Ce3PuO4Cl4 [P4mm]; r2SCAN+U; site moments (Pu) 4.41 μB